First-principles data

Task: estimate the LDA result for ordered PbSe0.5Te0.5 (P4/mmm) (remark: doubtful: it includes the strain energy of another functional's geometry).
Answer: E − E(Imma ordering) 14.85 meV per atom

Q: What does LAK give for SnPtS4 (Pma2) (remark: doubtful: it includes the strain energy of another functional's geometry)?
A: The E − E(Imma ordering) is -12.92 meV per atom.